Calculated properties

low-density amorphous structure of InGaZnO4 at 4.75 grams per cubic centimetre, interstitial H (charge 0; with a neutral H atom or a hole on O)
functional: r2SCAN
remark: not checked against measurements; a learned potential made the glass; such forms are almost never the stable ones; some sites aren't minima in HSE06; most sites ionize in HSE06
square root of the second central moment of the full In, Ga and H EPR hyperfine pattern (mean over 7 sites): 32.1 mT
square root of the second central moment of the full In, Ga and H EPR hyperfine pattern, minimum over 7 sites: 14.3 mT
greatest overall electron spin resonance rms line width due to In, Ga and H hyperfine structure among 7 sites: 96.0 mT
spread in overall ESR rms width from combined In, Ga and H hfs (1σ over 7 sites): 29.3 mT

a-In–Ga–Zn–O with cation ratio In:Ga:Zn = 4:1:1, interstitial H (charge 0; with a neutral H atom or a hole on O)
functional: LAK on r²SCAN geometries
remark: not checked against measurements; a learned potential made the glass; such forms are almost never the stable ones; most sites ionize in HSE06
square root of the second central moment of the full In, Ga and H EPR hyperfine pattern (mean over 5 sites): 26.9 mT
square root of the second central moment of the full In, Ga and H EPR hyperfine pattern, minimum over 5 sites: 16.7 mT
greatest overall electron spin resonance rms line width due to In, Ga and H hyperfine structure among 5 sites: 42.6 mT
spread in overall ESR rms width from combined In, Ga and H hfs (1σ over 5 sites): 11.5 mT

a-In–Ga–Zn–O with cation ratio In:Ga:Zn = 2:3:1, O vacancy (charge +1; the missing O was bonded to 1 In and 2 Ga; nearest metals Ga at 1.8 Å, In at 2.3 Å, Ga at 2.6 Å, Ga at 3.4 Å and Ga at 3.8 Å)
functional: LAK on r²SCAN geometries
remark: not checked against measurements; a learned potential made the glass; this form is never the stable one in HSE06
standard deviation of the full EPR spectrum due to In, Ga and H hyperfine splittings: 106.4 mT
RMS field spread σB of the whole In, Ga and H EPR hyperfine pattern about its center of gravity (largest single-nucleus contribution excluded): 31.7 mT
spin-density participation ratio normalised to a cell of about 170 atoms: 0.032

amorphous In-Ga oxide (In:Ga = 1:1), O vacancy (charge +1; the missing O was bonded to 3 In; nearest metals In at 2.0 Å, In at 2.0 Å, In at 2.4 Å, Ga at 3.2 Å and In at 3.5 Å)
functional: HSE06 on r²SCAN geometries
remark: not checked against measurements; a learned potential made the glass; this form is never the stable one in HSE06
standard deviation of the full EPR spectrum due to In, Ga and H hyperfine splittings: 260.0 mT
RMS field spread σB of the whole In, Ga and H EPR hyperfine pattern about its center of gravity (largest single-nucleus contribution excluded): 153.8 mT
spin-density participation ratio normalised to a cell of about 180 atoms: 0.056

a-In–Ga–Zn–O with cation ratio In:Ga:Zn = 3:1:2, interstitial H (charge 0; as H on metal; nearest metals Zn at 1.9 Å, In at 2.0 Å, Ga at 2.6 Å, In at 2.9 Å and Zn at 3.0 Å)
functional: LAK on r²SCAN geometries
remark: not checked against measurements; a learned potential made the glass; the structure isn't a minimum in HSE06; this form is never the stable one in HSE06
standard deviation of the full EPR spectrum due to In, Ga and H hyperfine splittings: 25.0 mT
RMS field spread σB of the whole In, Ga and H EPR hyperfine pattern about its center of gravity (largest single-nucleus contribution excluded): 13.5 mT
spin-density participation ratio normalised to a cell of about 170 atoms: 0.067

amorphous In-Ga-Zn oxide (In:Ga:Zn = 1:3:2), O vacancy (charge +1; the missing O was bonded to 1 In, 1 Ga and 1 Zn; nearest metals In at 2.3 Å, Zn at 2.3 Å, Ga at 2.6 Å, Zn at 3.2 Å and Ga at 3.6 Å)
functional: LAK on r²SCAN geometries
remark: not checked against measurements; a learned potential made the glass; it may ionize in a larger cell; this form is never the stable one in HSE06
standard deviation of the full EPR spectrum due to In, Ga and H hyperfine splittings: 225.5 mT
RMS field spread σB of the whole In, Ga and H EPR hyperfine pattern about its center of gravity (largest single-nucleus contribution excluded): 16.0 mT
spin-density participation ratio normalised to a cell of about 170 atoms: 0.053

a-In–Ga–Zn–O with cation ratio In:Ga:Zn = 1:1:2, O vacancy holding two H (charge +1; as two H on metals; the missing O was bonded to 1 In and 3 Zn; nearest metals Zn at 1.8 Å, Zn at 2.1 Å, In at 2.1 Å, Zn at 2.6 Å and Zn at 3.5 Å)
functional: HSE06 on r²SCAN geometries
remark: not checked against measurements; a learned potential made the glass; this form is never the stable one in HSE06
standard deviation of the full EPR spectrum due to In, Ga and H hyperfine splittings: 29.0 mT
RMS field spread σB of the whole In, Ga and H EPR hyperfine pattern about its center of gravity (largest single-nucleus contribution excluded): 11.5 mT
spin-density participation ratio normalised to a cell of about 160 atoms: 0.066

amorphous In-Zn oxide (In:Zn = 1:3), O vacancy holding one H (charge 0; as H on metal; the missing O was bonded to 2 In and 2 Zn; nearest metals Zn at 2.0 Å, In at 2.1 Å, In at 2.4 Å, Zn at 3.0 Å and Zn at 3.1 Å)
functional: HSE06 on r²SCAN geometries
remark: not checked against measurements; a learned potential made the glass; this form is never the stable one in HSE06
standard deviation of the full EPR spectrum due to In, Ga and H hyperfine splittings: 486.8 mT
RMS field spread σB of the whole In, Ga and H EPR hyperfine pattern about its center of gravity (largest single-nucleus contribution excluded): 3.8 mT
spin-density participation ratio normalised to a cell of about 150 atoms: 0.038

amorphous In-Ga-Zn oxide (In:Ga:Zn = 1:3:6), O vacancy (charge +1; the missing O was bonded to 1 Ga and 3 Zn; nearest metals Ga at 1.8 Å, Zn at 1.9 Å, Zn at 2.3 Å, Zn at 2.7 Å and Zn at 3.0 Å)
functional: LAK on r²SCAN geometries
remark: not checked against measurements; a learned potential made the glass; this form is never the stable one in HSE06
standard deviation of the full EPR spectrum due to In, Ga and H hyperfine splittings: 43.8 mT
RMS field spread σB of the whole In, Ga and H EPR hyperfine pattern about its center of gravity (largest single-nucleus contribution excluded): 6.6 mT
spin-density participation ratio normalised to a cell of about 150 atoms: 0.061

a-In–Ga–Zn–O with cation ratio In:Ga:Zn = 3:2:1, O vacancy (charge +1; the missing O was bonded to 3 In and 1 Ga; nearest metals Ga at 1.5 Å, In at 1.9 Å, In at 2.3 Å, In at 2.9 Å and Ga at 3.7 Å)
functional: r2SCAN
remark: not checked against measurements; a learned potential made the glass; this form is never the stable one in HSE06
standard deviation of the full EPR spectrum due to In, Ga and H hyperfine splittings: 89.5 mT
RMS field spread σB of the whole In, Ga and H EPR hyperfine pattern about its center of gravity (largest single-nucleus contribution excluded): 37.9 mT
spin-density participation ratio normalised to a cell of about 170 atoms: 0.058

amorphous In-Zn-O with In:Zn = 1:1, O vacancy (charge +1; the missing O was bonded to 1 In and 2 Zn; nearest metals Zn at 1.7 Å, Zn at 1.9 Å, In at 2.1 Å, Zn at 3.4 Å and Zn at 3.5 Å)
functional: r2SCAN
remark: not checked against measurements; a learned potential made the glass; this form is never the stable one in HSE06
standard deviation of the full EPR spectrum due to In, Ga and H hyperfine splittings: 31.0 mT
RMS field spread σB of the whole In, Ga and H EPR hyperfine pattern about its center of gravity (largest single-nucleus contribution excluded): 4.8 mT
spin-density participation ratio normalised to a cell of about 160 atoms: 0.086

amorphous Ga-Zn oxide (Ga:Zn = 1:1), O vacancy holding one H (charge 0; as H on metal; the missing O was bonded to 1 Ga and 3 Zn; nearest metals Zn at 1.7 Å, Zn at 2.0 Å, Ga at 2.2 Å, Zn at 2.3 Å and Ga at 3.3 Å)
functional: HSE06 on r²SCAN geometries
remark: not checked against measurements; a learned potential made the glass; this form is never the stable one in HSE06
standard deviation of the full EPR spectrum due to In, Ga and H hyperfine splittings: 84.2 mT
RMS field spread σB of the whole In, Ga and H EPR hyperfine pattern about its center of gravity (largest single-nucleus contribution excluded): 0.7 mT
spin-density participation ratio normalised to a cell of about 160 atoms: 0.035